First-principles data

r²SCAN+rVV10 predicts that CuIn5Te8 in C2, monoclinic has an electron effective mass along a direction 13° from [001] of 0.15 m_e, a m_e* (13° from a*) of 0.16 m_e and an electron effective mass along [010] of 0.18 m_e.